Simulation summary

Pt (I4/mmm), Lu$_\text{Pt}$, sublattice concentration 1/36 by r2SCAN+SOC -> density of states within about 0.4 eV of the Fermi energy 1.264 states/eV per atom
YNb$_2$Al$_4$ (I4/mmm), W$_\text{Nb}$, sublattice concentration 1/8 by r2SCAN+SOC -> density of states within about 0.4 eV of the Fermi energy 0.471 states/eV per atom